First-principles data

At the r2SCAN+SOC level, a CaZr5N6(010) slab (space group C2/m) (9.7 Å film) shows a work function of 2.65 eV.
According to r2SCAN+rVV10, CSiGe2 (space group Pmn2_1) has a near-Fermi-level density of states (DOS, window half-width ≈ 0.4 eV) of 0.044 states/eV per atom.
According to hybrid DFT (HSE06), MoFe2Pt3 (space group P4/mmm) (remark: doubtful: it includes the strain energy of another functional's geometry) has a formation energy per atom of -0.46 eV/atom.
According to DFT (r2SCAN), Bi replacing Si (site 1 of 3) in breyite (CaSiO3) (space group P-1) (1 in 6) has a substitution energy of 8.07 eV.
At the HSEsol level, a SrCaSn(110) slab (space group F-43m) (10.9 Å film) shows an E_vac − E_VBM of 3.46 eV.
According to DFT (r2SCAN), a neutral Sn-on-Si antisite in SnGeSi (space group P-3m1) (24-atom cell, from the pure elements) has a defect formation enthalpy ΔHf of 0.00 eV.
According to DFT (PBEsol), Pb substituting for Cu in K2CuNiF6 (space group I4/mmm) (1 in 4) (remark: doubtful) has a total magnetic moment per cell of 5 μ_B and a largest on-site spin moment of 1.473 μ_B.
At the DFT (r2SCAN) level, a neutral O vacancy defect (10-fold site) in SrPuO4 (space group R-3m) (24-atom cell) shows a total magnetic moment per cell of 10 μ_B and a largest on-site spin moment of 3.259 μ_B.
According to r2SCAN+D3(BJ)-ATM, KAg2VO4 (space group I-42m) has a calculated energy gap of 1.47 eV.
According to DFT-LDA, the (010) surface of CaBi2O4 (space group Fdd2) (6.0 Å film) has an E_vac − E_VBM of 5.55 eV.
According to hybrid DFT (HSE06), a CsBeF3(001) slab (space group P2_12_12_1) (12.9 Å film) has a calculated energy gap of 8.22 eV.
At the DFT (r2SCAN) level, Cl replacing O (site 2 of 7) in Mg4Zn3O7 (space group Imm2) (14.3% Cl) shows an a of 3.155 Å, a lattice constant b of 4.066 Å, a lattice parameter c of 25.48 Å, a mean dopant–neighbour distance over the 6 closest atoms of 2.772 Å and a relative variation of the volume per atom of 23.10 %.
According to optB86b-vdW, a slab cut parallel to the (10-10) plane of Ca2Ag (about 7 Å thick) has a work function of 2.90 eV.
According to hybrid DFT (HSE06), a neutral Sb-on-P antisite (site 2 of 3) in Ga7P3As2Sb2 (space group Cm) (42-atom cell, from the pure elements) (remark: doubtful: it includes the strain energy of another functional's geometry) has a defect formation enthalpy ΔHf of 0.50 eV.
According to PET-OMAD-S (machine-learned potential), KAu3Sn3 (space group Pmmn) has a formation energy per atom of -0.29 eV/atom.
At the DFT (PBEsol) level, the (100) surface of RuB2 (space group Pmmn) (10.0 Å film) shows an E_surf of 2.93 J/m².